α-quartz SiO2 in P3221, F on O's site next to a vacancy of Si, charge 0, C1 symmetry; RPBE at r²SCAN's lattice; F–Si bond length at the defect: 1.584 Å; bond length r(O–O) in the defect center: 1.490 Å
4H-CSi, complex formed by Ga incorporated on the Si sublattice and F incorporated on the C sublattice, 4H, q = 0, Cs symmetry; PBEsol at r²SCAN's lattice; F–Si bond length at the defect: 1.671 Å
diamond cubic Si in Fd-3m, interstitial F next to interstitial F, charge 0, C2h symmetry; PBEsol at r²SCAN's lattice (remark: further local modes may be missing); d(F–Si) (2nd shortest bond at the defect, 64-site cell, 1 k-point): 1.786 Å; minimum F-Si bond distance at the defect in the 64-site cell with one k-point: 1.786 Å